According to r²SCAN+rVV10, WOsSi (space group #216) has a net magnetization of 0.00 μB/atom.
According to r2SCAN, MnNb₄N₅ (space group #166) has a net magnetization of 0.00 μB/atom.
According to r²SCAN+U, CsCoO2 (space group Cc) has a mean atomic volume of 21.5 A^3/atom.
At the HSE06 level, NaScPBr7 (space group P-1) shows a theoretical VBM–CBM gap of 3.86 eV.
At the r2SCAN level, Ba2EuNbO6 (space group I4/m) (remark: the magnetic order is undecided) shows a net magnetization of 0.60 μB/atom.
At the r2SCAN level, Nb2Ni2In (space group P42/mnm) (no spin) shows a crystallographic density D_x of 9.08 g/cm³, a cohesion energy of 5.17 eV atom⁻¹ and a N(E_F) of 0.581 per eV per atom.
At the PBEsol level, Y9Zr4Rh4Sb13 (space group Imm2) shows a net magnetization of 0.00 μB/atom.
At the r2SCAN level, Zr₅RhSb₃ (space group #193) shows a theoretical VBM–CBM gap of 0.00 eV.
According to diffusion Monte Carlo on cohesion (with LDA's fixed nodes), TeO3 (space group R-3c) has a diffusion Monte Carlo cohesive energy of 3.26 eV atom⁻¹.
According to r2SCAN, HgPt₃O₄ (space group #65) has a theoretical VBM–CBM gap of 0.07 eV.
At the PBE level, MgHf₄OsRh₄ (space group #166) shows a mean atomic volume of 17.1 A^3/atom.
At the HSE06 level, RbLu₃Au₂O₆ (space group #166) shows a theoretical direct gap E_g^dir of 3.60 eV and a crystallographic density D_x of 9.53 g/cm³.